Calculated properties

With PBEsol, we obtain for the Ni3Sn2Sb (110) surface [Cmcm] (d_slab = 11.8 Å) a density of electronic states g(E) within roughly 0.2 eV on either side of the Fermi level of 0.579 states/eV per atom. Calculations on the (110) surface of YSc2Cu [Cmcm] (8.5 Å film) with r2SCAN yield an average distance from each atom to its closest neighbor of 2.652 Å, a separation of the film's two opposite outermost atomic planes of 7.219 Å and a smallest interatomic separation of 2.583 Å. Calculations on V3MoN4 [P-6m2] with PBEsol+DMFT yield a largest long-lived d-shell local moment in the paramagnetic state of 0.080 Bohr magnetons, a highest instantaneous on-site magnetic moment of the d electrons of 1.672 Bohr magnetons and a quasiparticle mass enhancement factor m*/m_b of 1.202. Calculations on TaNb2SiC4 [P3m1] with HSE06 yield a density of electronic states g(E) within roughly 0.4 eV on either side of the Fermi level of 0.337 states/eV per atom. With HSEsol, we obtain for the SrLa2Cu6 (10-10) surface [P6/mmm] (d_slab = 6.4 Å) (remark: doubtful: it includes the strain energy of another functional's geometry) a surface formation energy of 1.18 J m-2. With r2SCAN+D3(BJ), we obtain for the Sn3Ge2Si (100) surface [I-4m2] (8.6 Å layer with hydrogen surface passivation) a theoretical band-gap energy of 1.14 eV. Calculations on Ti3Mo2Co [P4/mmm] with MACE-MPA-0 (machine-learned potential) yield a lowest zone-centre optic mode frequency (negative when imaginary) of 53.68 1/cm. With rMS-RPBEl, we obtain for neutral zinc on the tin site in PtCuZn3Sn2 [P63/mmc] (42-site supercell, all Δμ = 0 relative to the elemental phases) (remark: doubtful: it includes the strain energy of another functional's geometry) a defect formation enthalpy ΔH_f of 0.03 eV. Calculations on N substituting for O (next to 3 Co and 1 Cu) in Cu2CoCrO4 [C2/m] (1 in 16) with PBEsol yield an energy of substitution of 2.54 eV. Calculations on neutral nickel on the aluminum site in MgNi2Al [Fm-3m] (32-site supercell, all Δμ = 0 relative to the elemental phases) with HSE06 (remark: doubtful: it includes the strain energy of another functional's geometry) yield a defect formation enthalpy ΔH_f of 1.96 eV. Calculations on the InGaAs2 (010) surface [Amm2] (d_slab = 8.2 Å) with r2SCAN yield a work function Φ of 4.50 eV. With SevenNet-0 (machine-learned potential), we obtain for a phosphorus substitutional on nitrogen (site 2 of 2) in Zr8Al4CN3 [P-3m1] (site fraction 1/9) an energy of substitution of 1.69 eV.